Calculated properties

(10-1)-oriented WMg3O6 surface (P2_1/c); DFT (r2SCAN); ionization potential 7.71 eV
(010)-oriented Ag2SrSiS4 surface (I222); DFT (r2SCAN); ionization potential 5.46 eV
(110)-oriented Pd3TlO4 surface (Fm-3m); DFT (r2SCAN); ionization potential 5.24 eV
(110)-oriented half-Heusler SnNiZr surface, NSP calculation; DFT (r2SCAN); ionization potential 4.16 eV
(010)-oriented ordered MgSn0.5Ge0.5N2 surface (Pmn2_1); DFT (r2SCAN); ionization potential 4.86 eV
BaPbGeO4 (P212121), (010) surface; DFT (r2SCAN); ionization potential 6.07 eV
(001)-oriented Ti2SrO5 surface (Pmmn); DFT (r2SCAN); ionization potential 5.44 eV
Zn2AlAsS2 (P3m1), (11-20) surface; DFT (r2SCAN); ionization potential 5.79 eV
AgMg2AlS4 (I-42m), (102) surface; r²SCAN+rVV10; ionization potential 5.86 eV
(111)-oriented IrMgLa2O6 surface (P2_1/c); DFT (r2SCAN); ionization potential 4.83 eV
(001)-oriented TiC2O6 surface (P2_1/c); r²SCAN+rVV10; ionization potential 8.29 eV
(0001)-oriented Al2CS surface (P-3m1); DFT (r2SCAN); ionization potential 5.84 eV
(10-11)-oriented RbBS2 surface (R-3c); DFT (r2SCAN); ionization potential 5.18 eV
(100)-oriented pyrite-type PtSb2 surface; DFT (r2SCAN); ionization potential 4.79 eV
jervisite (ScNaSi2O6), (110) surface; DFT (r2SCAN); ionization potential 7.21 eV
(011)-oriented Ni3B2O6 kotoite surface; DFT (r2SCAN); ionization potential 5.82 eV
KErTe2 (R-3m), (10-14) surface; r²SCAN+rVV10 (remark: 4f levels left out); ionization potential 4.77 eV
(210)-oriented PtPbS surface (P2_13); DFT (r2SCAN); ionization potential 4.62 eV
(110)-oriented CdTl2GeTe4 surface (I-42m); DFT (r2SCAN); ionization potential 4.60 eV
(010)-oriented PtGeSe surface (Pca2_1); r²SCAN+rVV10; ionization potential 5.64 eV
(001)-oriented Ba2LuB2O6Cl surface (P2_1/m); r²SCAN+rVV10; ionization potential 4.82 eV
(11-1)-oriented NpLa2O6 surface (C2/m); DFT (r2SCAN); ionization potential 5.39 eV
(101)-oriented In2ZnCu2S5 surface (C222_1); DFT (r2SCAN); ionization potential 5.26 eV
K2Cd3SiP4 (P-3m1), (02-21) surface; DFT (r2SCAN); ionization potential 3.73 eV
(01-12)-oriented PtZnF6 surface (R-3); r²SCAN+rVV10; ionization potential 8.85 eV
(100)-oriented SnCdAg2Te2Se2 surface (C2); r²SCAN+rVV10; ionization potential 5.31 eV
(111)-oriented Ho2CaTe2Se2 surface (P2/m); r²SCAN+rVV10 (remark: 4f levels left out); ionization potential 5.32 eV
(20-1)-oriented TiCu2Te3 surface (C2/m); r²SCAN+rVV10; ionization potential 4.83 eV
AgCu2SbS4 (I-42m), (001) surface; DFT (r2SCAN); ionization potential 5.25 eV
(101)-oriented Li2KBN2 surface (I4/mmm); DFT (r2SCAN); ionization potential 2.34 eV
(0001)-oriented β-As2Te3 surface (R-3m); r²SCAN+D4; ionization potential 4.97 eV
(102)-oriented NaO4 surface (P2/m); DFT (r2SCAN); ionization potential 5.01 eV